Calculations on the (101) surface of Ba3In2O4S2 [I4/mmm] (8.4 Å film) with optPBE-vdW (remark: doubtful: it includes the strain energy of another functional's geometry) yield a surface energy of 0.80 J m⁻².

Calculations on a Nb substitutional on Ti in C11b Ti2Pd (1 in 18) with HSE12s yield a density of states N(E) averaged over approximately EF ± 0.4 eV of 0.541 states/eV per atom.